Calculated properties

hydroxylated m-HfO2(-111) with 2.3 terminal and 2.3 bridging OH groups per nm², band of the antisymmetric Mo-F stretch of F bonded to Mo (one mode per cell) at the reacting site after the step O-H* + MoF6 → O-MoF5* + HF, 1.3 nm² supercell by DFT (PBEsol) (remark: other bonds also changed, which the equation doesn't show; the product may have lower forms) → mean bond length ⟨r⟩ of the stretching bonds 1.843 Å
pristine Ru(0001) slab, band of the antisymmetric Co-C stretch of CH bonded to two C and Co (one mode per cell) at the reacting site after the step CoCp(CO)2 → Co(C5H5)(CO)* + CO*, 1.0 nm² supercell by r2SCAN+rVV10 (remark: the product may have lower forms) → mean bond length ⟨r⟩ of the stretching bonds 2.069 Å, Cartesian interatomic force constant along the bond 5.1 eV/Å², band composition (share of the assigned motion) 67 %
Ti(N(CH3)2)3Cp adsorbed on Si-terminated C54-TiSi2(111) precovered with 17.6 Ti per nm², 1.82 nm² surface supercell by rev-vdW-DF2 (remark: this method missed its lab check on clean surfaces; it binds differently on the clean surface) → ΔE_ads relative to the clean surface (positive = weaker adsorption) -2.38 eV
amorphous mixed oxide of indium, gallium and zinc in the atomic proportions 5:1:6, In atom (neighbours O at 2.06, 2.11, 2.14, 2.15 and 2.19 Å; nearest metal Zn at 3.12 Å), pristine, quenched model 5 by HSE06 ΔSCF on r2SCAN geometries (remark: not checked against measurements; a learned potential made the glass) → ΔBE(In 3d) relative to the In mean in the defect-free film -0.13 eV
N2O* dissociation to NO* + N* on Cl/Rh(111) with 6.0 Cl atoms/nm², 1.01 nm² surface supercell by optB88-vdW//rev-vdW-DF2 (remark: the same calculation in rev-vdW-DF2 missed its lab check on clean surfaces' barriers; the barrier may be too high, as the path starts above the reactants' lowest state) → forward activation barrier from the adsorbed reactant 0.66 eV, reverse reaction barrier with respect to separately adsorbed products 1.57 eV, apparent activation energy relative to the gas-phase reactant 0.09 eV, ETS(covered) − ETS(clean), both relative to the gas phase 0.46 eV
bare Si(111), with adatoms and rest atoms (2×2), surface Si atom (bonded to 3 Si, and to O of the adsorbate; 0.2 Å above the adsorbate-free surface's top heavy atom) beside reacted acetic acid (inserted into a surface Si-Si bond), coverage 0.65 × 10¹⁴ cm⁻² by r2SCAN ΔSCF on r2SCAN+rVV10 geometries (remark: the real surface's full reconstruction is left out; other products may be lower) → EB(Si 2p3/2) (adsorbate-free surface E_vac = 0, calibrated to one experimental line) 105.24 eV, Si 2p3/2 CLS relative to the substrate component 1.16 eV, Si 2p3/2 core-level shift excluding final-state screening, relative to the same line of the substrate 1.07 eV, Si 2p3/2 final-state shift vs. the substrate line 0.09 eV
amorphous InGaZnO4 (cooled at 3 K/ps), In atom (with a share of the trapped electrons; neighbours O at 2.22, 2.27, 2.34 and 2.39 Å; H at 2.12 Å; nearest metal In at 2.84 Å; 1.73 Å from the defect) at an O vacancy holding one H (charge -1; as H on metal; the missing O was bonded to 2 In and 2 Zn; nearest metals In at 1.7 Å, Zn at 1.9 Å, In at 2.1 Å, Zn at 2.4 Å and Ga at 3.4 Å) by r2SCAN meta-GGA (remark: not checked against measurements; a learned potential made the glass; it may ionize in a larger cell; metals trap two of the electrons, and in HSE06 such forms are almost never as stable as charge +1; without the cell's charged background, about 0.2 eV higher per unit of positive charge; with the core hole its sign may differ) → In 1s BE shift (initial state only) vs. mean In BE of the defect-free film 0.77 eV, initial-state indium 1s core-electron binding energy minus that of the same atom without the defect 0.43 eV
gas-phase ion-pair formation e⁻ + Ge(MeCp)2 → Ge(MeCp)⁺ + MeCp⁻ + e⁻ by PBE0-D3(BJ)//ωB97X-D3(BJ) (remark: not checked against measurements) → thermochemical onset at 0 K 6.04 eV